We ran PBEsol on monoclinic InScGe₂O₇ (C2, #5) (33% unlike-species pairs, C2 ordering) and found that its formation energy from the elements is -2.2 eV per atom.
When monoclinic Mg₂ScMoO₆ (C2/m, #12) is calculated with r2SCAN, the formation energy from the elements is -2.8 eV per atom.
We ran SG4 on monoclinic Cu₂ZnSnSe₂Te₂ (C2, #5) (remark: doubtful: it includes the strain energy of another functional's geometry) and found that its formation energy from the elements is -0.2 eV per atom.
We ran r²SCAN+rVV10 on orthorhombic WTiSe₄ (Cmmm, #65) (remark: doubtful: it includes the strain energy of another functional's geometry) and found that its formation energy from the elements is -0.6 eV per atom.
We ran vdW-DF2 on monoclinic Sc₄ZrO (C2/c, #15) (remark: doubtful: it includes the strain energy of another functional's geometry) and found that its formation energy from the elements is -1.1 eV per atom.
When rhombohedral NbVRu₃Si₂ (R3m, #160) is calculated with mBEEF (remark: doubtful: it includes the strain energy of another functional's geometry), the formation energy from the elements is -0.6 eV per atom.
We ran r2SCAN on cubic Cs₂InCrI₆ (Fm3̄m, #225) (remark: not the ground state) and found that its formation energy from the elements is -1.2 eV per atom.
When cubic ordered YAs₀.₇₅P₀.₂₅ (Pm3̄m, #221) is calculated with PET-OMat-S (machine-learned potential), the formation energy from the elements is -1.6 eV per atom.
We ran rMS-RPBEl on trigonal PbBi₂O₆ (P3̄1m, #162) (remark: doubtful: it includes the strain energy of another functional's geometry) and found that its formation energy from the elements is -0.7 eV per atom.
When rhombohedral MoTi₅ZrN₇ (R3m, #160) is calculated with r2SCAN (remark: doubtful: it includes the strain energy of another functional's geometry), the formation energy from the elements is -1.7 eV per atom.
We ran vdW-DF3-opt2 on monoclinic WSnS₄ (Cm, #8) (remark: doubtful: it includes the strain energy of another functional's geometry) and found that its formation energy from the elements is -0.4 eV per atom.
We ran mBEEF on orthorhombic YAuOS (Cmme, #67) (remark: doubtful: it includes the strain energy of another functional's geometry) and found that its formation energy from the elements is -2.1 eV per atom.
When monoclinic HfMnSe₄ (C2/m, #12) is calculated with SevenNet-0 (machine-learned potential) (remark: doubtful: it includes the strain energy of another functional's geometry), the formation energy from the elements is -0.8 eV per atom.
When orthorhombic Li₂PbGeS₃Se (Cmc2₁, #36) (39% unlike-species pairs, Cm ordering) is calculated with HSE06, the formation energy from the elements is -0.9 eV per atom.
When tetragonal Y₂CoNi₄Ge₃ (P4̄m2, #115) is calculated with PBEsol, the formation energy from the elements is -0.6 eV per atom.
When rhombohedral TiTa₂MoO₆ (R3, #146) is calculated with PBEsol, the formation energy from the elements is -2.3 eV per atom.
We ran r2SCAN on AgAuTl2Te8 (P-1) (remark: doubtful: it includes the strain energy of another functional's geometry) and found that its formation energy from the elements is 0.0 eV per atom.
We ran WC on Mg2GeO4 (Imma) (remark: doubtful: it includes the strain energy of another functional's geometry) and found that its formation energy from the elements is -2.4 eV per atom.
We ran PBEsol on rhombohedral Hf₂Zr₂NbN₅ (R3̄m, #166) and found that its formation energy from the elements is -1.8 eV per atom.
We ran PBEsol on Fe6Al5Ge (Cmmm) and found that its formation energy from the elements is -0.4 eV per atom.
We ran PBEsol on monoclinic NiAgRh₃ (Cm, #8) and found that its formation energy from the elements is 0.2 eV per atom.
We ran PBEsol on hexagonal MgGa₂SiO₆ (P6̄m2, #187) (remark: doubtful: it includes the strain energy of another functional's geometry) and found that its formation energy from the elements is -2.0 eV per atom.
We ran rev-vdW-DF2 on orthorhombic SiCl₃At (Pmn2₁, #31) and found that its formation energy from the elements is -1.1 eV per atom.
When orthorhombic MoV₂C (Cmcm, #63) is calculated with rev-vdW-DF2, the formation energy from the elements is -0.3 eV per atom.
When orthorhombic Rb₃NbSe₂Te₂ (Fmm2, #42) is calculated with HSE06, the formation energy from the elements is -1.1 eV per atom.
When cubic Ag₇Pb (Fm3̄m, #225) is calculated with mBEEF, the formation energy from the elements is 0.0 eV per atom.
We ran MACE-MPA-0 (machine-learned potential) on monoclinic Ba₂Y₂O₅ (C2/m, #12) and found that its formation energy from the elements is -3.2 eV per atom.
When K3MnCl5 (I4/mcm) is calculated with r²SCAN+rVV10, the formation energy from the elements is -2.1 eV per atom.
We ran PBEsol on In2SbAl2P5 (I-4m2) and found that its formation energy from the elements is -0.1 eV per atom.
When Hf4NbC5 (I4/m) is calculated with r2SCAN, the formation energy from the elements is -1.1 eV per atom.
When hexagonal Pd₃Co (P6₃/mmc, #194) is calculated with PET-OMat-S (machine-learned potential), the formation energy from the elements is 0.0 eV per atom.
We ran MACE-MPA-0 (machine-learned potential) on trigonal Ni₃AuSn₂ (P3m1, #156) and found that its formation energy from the elements is -0.1 eV per atom.